Computed values

| compound | space group | theory | result |
|---|---|---|---|
| LaBiFe2O6 | R3 | HSE06 | largest atomic moment 3.98 μB; magnetisation 0.00 T; lead of parallel spins over the best other order -211 meV per magnetic atom |
| TiRu2O7 | C2/c | r2SCAN+rVV10 | magnetic moment 0.00 μB per atom |